Computed values

formula & system & theory & remark & nearest-neighbor Cr-O distance (charge state 0) [angstrom] \\
\hline
t-hafnium oxide & Cr$_{i}$ defect & DD-RSH-CAM & this charge state isn't settled & 2.11 \\